Simulation summary

With hybrid DFT (HSE06), we obtain for the (11$\bar{2}$0) surface plane of ordered Ga$_{0.5}$Al$_{0.5}$As$_{0.5}$Sb$_{0.5}$ (R3m, No. 160) (8.4 Å thick film) (remark: doubtful: it includes the strain energy of another functional's geometry) a surface energy per unit area of 0.6 J/m².
Calculations on the (100) surface of MgLaZn2In (I-4m2) (4.4 Å film) with hybrid DFT (HSE06) yield a calculated band gap of 0.0 eV.